Simulation summary

Within HSE06 ΔSCF, an added Cl atom (bonded to 1 Si at 2.12 Å and 1 In at 2.55 Å with an angle of 107°; 0.4 Å into the amorphous SiO2 from the interface) at an O vacancy with added Cl (charge +1; 0.4 Å into the amorphous SiO2 from the interface) in a stack of amorphous InGaZnO4 capped with amorphous SiO2 (model no. 2) (remark: atoms' shifts narrowly missed their lab check; one small model of the interface; includes a wider rearrangement of the stack) is found to have a Cl 2p3/2 BE vs. amorphous InGaZnO4 VBM (calibrated to one measured line) of 198.40 eV.
A Cl atom (bonded to W, and to Si of the surface; one of 3 alike) of intact adsorbed WCl5 on bare CoSi2(111), ending in a Si-Co-Si trilayer (coverage 0.91 per nm²) was studied in r²SCAN ΔSCF on r²SCAN+rVV10 geometries (remark: its lab check passed, but had no case like this; may be in another magnetic state; at best metastable, as a reacted form is lower), where its Cl 2p3/2 binding energy (referenced to the Fermi level, calibrated to one measured line) equals 198.60 eV.